Calculated properties

## bare Ru(0001) versus hydroxylated monoclinic ZrO2(-111), with 4.5 bridging OH per nm², initial uptake of bis(ethylcyclopentadienyl)ruthenium after the inhibitor 3-hexyne (100 Pa; a full layer wherever it stays), precursor at 10 Pa
transition-state theory on r²SCAN+rVV10 (no better than guessing on published processes) results
remark: this method missed its lab check on sticking probabilities; first steps on ideal surfaces, not a film's selectivity; this approach missed its lab check on selectivity; uptake on Ru(0001) is rough; uptake on ZrO2 is rough
log10[uptake rate on Ru(0001) / uptake rate on ZrO₂] at 150 °C: -1.0
log10[uptake rate on Ru(0001) / uptake rate on ZrO₂] at 250 °C: -0.7
log10[uptake rate on Ru(0001) / uptake rate on ZrO₂] at 350 °C: -0.6